DD-PBE0 on HSE06 geometries gives In on Hf's site next to Nb on Hf's site in monoclinic HfO2 [P21/c] (charge -1, spin 1/2, about C1 symmetry, nucleus: O with 1 Nb at 1.94 Å, 1 Hf at 2.10 Å and 1 In at 2.13 Å, 1.94 Å from the atom with the most spin) (remark: the sign means little, as η is near 1) a nuclear quadrupole coupling constant of ¹⁷O of -1.47 MHz.